Simulation summary

## Ni at the Σ5 (210)[001] symmetric tilt grain boundary in fcc Cu, replacing Cu, 7.0 solute atoms per nm²
r²SCAN + Landauer transport results
remark: this method missed its lab check on pure metals' clean boundaries; the solute hardly binds there; the solute's site lies off the boundary plane
excess specific resistance relative to the clean boundary: 0.111 fΩ m²
specific resistance: 0.253 fΩ m²
R̄: 22.7 %
areal Landauer conductance: 0.8950 ×10¹⁵ S/m²

## Σ5 (310)[001] symmetric tilt GB in CsCl-type RuAl with Cl on Ru sites, with 1.18 solute atoms per square nanometre
LAK + Landauer transport results
remark: the same calculation in r2SCAN missed its lab check on pure metals' clean boundaries
excess specific resistance relative to the clean boundary: -0.2 fΩ m²
specific resistance: 2.36 fΩ m²
R̄: 75.5 %
areal Landauer conductance: 0.3195 ×10¹⁵ S/m²

## substitutional Cu (Ni site) at the (110) twin boundary of NiSi in the MnP structure, with 2.94 solute atoms per square nanometre
LAK + Landauer transport results
remark: the same calculation in r2SCAN missed its lab check on pure metals' clean boundaries; may not be converged
excess specific resistance relative to the clean boundary: -0.11 fΩ m²
specific resistance: 1.07 fΩ m²
R̄: 39.2 %
areal Landauer conductance: 0.3645 ×10¹⁵ S/m²

## interstitial H at the (112)[1-10] symmetric tilt grain boundary in C11b MoSi2, with 1.22 solute atoms per square nanometre
PBEsol + Landauer transport results
remark: the same calculation in r2SCAN missed its lab check on pure metals' clean boundaries; may not be converged; sensitive to the cell, as the crystal has few channels
excess specific resistance relative to the clean boundary: -3.2 fΩ m²
specific resistance: 10.5 fΩ m²
R̄: 60.3 %
areal Landauer conductance: 0.05726 ×10¹⁵ S/m²

## asymmetric Σ33 CSL boundary in bcc Mo with interstitial O, planes (2̄ 1̄3 5)/(3̄ 3̄ 2), misorientation 33.6°, rank 66 among 90 sites, lowest MLIP energy first, solute density 0.72 nm⁻²
LAK + Landauer transport results
remark: the same calculation in r2SCAN missed its lab check on pure metals' clean boundaries
excess specific resistance relative to the clean boundary: 0.079 fΩ m²
specific resistance: 0.966 fΩ m²
R̄ (incident from (2̄ 1̄3 5) grain): 53.4 %
R̄ (incident from (3̄ 3̄ 2) grain): 52.9 %
areal Landauer conductance: 0.5499 ×10¹⁵ S/m²

## Co at the Σ5 (310)[001] symmetric tilt grain boundary in fcc Rh, replacing Rh, 4.38 solute atoms per nm²
PBEsol + Landauer transport results
remark: the same calculation in r2SCAN missed its lab check on pure metals' clean boundaries; the solute changed the boundary's structure; the functionals differ widely on the added resistance; what a magnetic solute adds depends strongly on the functional; may not be converged
excess specific resistance relative to the clean boundary: -0.035 fΩ m²
specific resistance: 0.508 fΩ m²
R̄: 54.4 %
areal Landauer conductance: 1.071 ×10¹⁵ S/m²

## intergranular Co in hcp Ru (Σ7 (0001) twist boundary), replacing Ru, 2.26 solute atoms per nm²
PBEsol + Landauer transport results
remark: the same calculation in r2SCAN missed its lab check on pure metals' clean boundaries; what a magnetic solute adds depends strongly on the functional; the functionals differ on the solute's moment; may not be converged
excess specific resistance relative to the clean boundary: -0.010 fΩ m²
specific resistance: 0.615 fΩ m²
R̄: 50.8 %
areal Landauer conductance: 0.8255 ×10¹⁵ S/m²

## Mg at the Σ5 (210)[001] symmetric tilt grain boundary in fcc Ir, replacing Ir, 3.03 solute atoms per nm²
r²SCAN + Landauer transport results
remark: this method missed its lab check on pure metals' clean boundaries; may not be converged
excess specific resistance relative to the clean boundary: 0.198 fΩ m²
specific resistance: 0.654 fΩ m²
R̄: 57.3 %
areal Landauer conductance: 0.8757 ×10¹⁵ S/m²

## Σ5 (210)[001] symmetric tilt GB in CsCl-type NiAl with Si on Ni sites, with 5.45 solute atoms per square nanometre
LAK + Landauer transport results
remark: the same calculation in r2SCAN missed its lab check on pure metals' clean boundaries; may not be converged
excess specific resistance relative to the clean boundary: 0.55 fΩ m²
specific resistance: 1.40 fΩ m²
R̄: 58.7 %
areal Landauer conductance: 0.4187 ×10¹⁵ S/m²

## interstitial carbon impurity at the 31° asymmetrical (5̄ 3̄ 4)/(3̄ 2 1) boundary in CuAl₂ (θ phase), rank 86 among 95 sites, lowest MLIP energy first, solute density 0.91 nm⁻²
r²SCAN + Landauer transport results
remark: this method missed its lab check on pure metals' clean boundaries
excess specific resistance relative to the clean boundary: 0.085 fΩ m²
specific resistance: 1.08 fΩ m²
R̄ (incident from (5̄ 3̄ 4) grain): 51.4 %
R̄ (incident from (3̄ 2 1) grain): 49.9 %
areal Landauer conductance: 0.4673 ×10¹⁵ S/m²

## substitutional Ru on Si sites at the (011) twin boundary in C54 TiSi₂, 3.53 solute atoms per nm², with a the shortest axis and c the longest
r²SCAN + Landauer transport results
remark: this method missed its lab check on pure metals' clean boundaries; may not be converged
excess specific resistance relative to the clean boundary: 1.19 fΩ m²
specific resistance: 2.02 fΩ m²
R̄: 55.3 %
areal Landauer conductance: 0.2736 ×10¹⁵ S/m²